Calculated properties

r2SCAN+rVV10 gives a polar Pca2_1 Hf0.5Zr0.5O2(001) slab between the (110) faces of two molybdenum electrodes shorted together (8 cation planes thick, ordered alloy, bcc Mo strained to fit the film, abrupt single-domain model, polarization counted from cubic fluorite, with W in place of all the outermost cations and 1 O added for each outermost cation at its top interface, polarized toward the top interface) (remark: not checked against measurements) a mid-film out-of-plane polarization as a fraction of the bulk value of 99 %.